Simulation summary

Li5TaO5 (C2/m, no. 12) (+0.8% strain applied along the [100] axis) was studied in DFT (PBE) (remark: doubtful), where its conduction-band effective mass equals 0.97 mₑ. K2Se3 (potassium triselenide) (Cmc21, no. 36) (ε_biax = -3% in the (010) plane) was studied in r2SCAN meta-GGA, where its conduction-band effective mass equals 0.50 mₑ. A freestanding sheet of GeBi2Te4 (uniaxial Δa/a_0 = -1%, with a the shortest lattice vector) was studied in SCAN, where its conduction-band effective mass equals 0.10 mₑ. Within DFT (PBE), BaPb2As2O8 (P1, no. 1) (ε_biax = +2% in the (010) plane) is found to have a conduction-band effective mass of 0.52 mₑ. Sn4S7Se (Pm, no. 6) was studied in PBE+D3(BJ) (remark: doubtful), where its conduction-band effective mass equals 0.53 mₑ. Within WC, PbCd4Se5 (Imm2) (+0.75% biaxial strain in the (010) plane) is found to have a conduction-band effective mass of 0.70 mₑ. Within r2SCAN meta-GGA, CsLiZnF4 (P4/mmm, no. 123) (pressure: 6 GPa) is found to have a conduction-band effective mass of 0.56 mₑ. Sc2GaAlO6 (P-6m2, no. 187) was studied in DFT (PBE), where its conduction-band effective mass equals 0.56 mₑ. InGa4As5 (R3m, no. 160) (pressure: 4 GPa) was studied in DFT (PBEsol) (remark: doubtful: the gap is so narrow that the bands may be inverted), where its conduction-band effective mass equals 0.03 mₑ. Within GLLB-SC, alpha-cesium antimony chloride (P321, no. 150) is found to have a conduction-band effective mass of 1.16 mₑ. Within DFT (PBEsol), GeO2 (C2/c) (-0.5% biaxial strain in the (001) plane) is found to have a conduction-band effective mass of 0.46 mₑ. Within DFT (PBE), Na2In2S3 (C2/m, no. 12) is found to have a conduction-band effective mass of 0.25 mₑ. TaIrO4 (P21/c, no. 14) was studied in DFT (PBE) (remark: doubtful: the gap is so narrow that the bands may be inverted), where its conduction-band effective mass equals 0.96 mₑ. Within GFN1-xTB (tight binding), BN (boron nitride) (P-6m2, no. 187) (remark: doubtful) is found to have a conduction-band effective mass of 1.53 mₑ. Within PBE+D3, AlIn3SbP3 (R3m, no. 160) is found to have a conduction-band effective mass of 0.06 mₑ. Within DFT (PBEsol), SiC3 (Imm2, no. 44) (remark: doubtful: the gap is so narrow that the bands may be inverted) is found to have a conduction-band effective mass of 0.41 mₑ. Al3GaSe6 (R3, no. 146) was studied in WC, where its conduction-band effective mass equals 0.07 mₑ. RbSO2F (rubidium fluorosulfite) (P21/m, no. 11) (ε_biax = +2% in the (001) plane) was studied in DFT (PBEsol) (remark: doubtful), where its conduction-band effective mass equals 1.92 mₑ. Ge3Si3N8 (Cc, no. 9) (ε_biax = -1.2% in the (001) plane) was studied in DFT-LDA, where its conduction-band effective mass equals 0.47 mₑ. Within r2SCAN meta-GGA, Si3GeO8 (Pmmm) is found to have a conduction-band effective mass of 0.45 mₑ. Within WC, HgZn3Se2Te2 (Pmm2, no. 25) (remark: doubtful: the gap is so narrow that the bands may be inverted) is found to have a conduction-band effective mass of 0.04 mₑ. Within DFT (PBE), CaBaTi2O6 (P4/mmm, no. 123) is found to have a conduction-band effective mass of 0.59 mₑ. InAl3O6 (R3, no. 146) was studied in DFT (PBE), where its conduction-band effective mass equals 0.35 mₑ. Within r2SCAN meta-GGA, WTeO6 (P4mm) is found to have a conduction-band effective mass of 0.31 mₑ.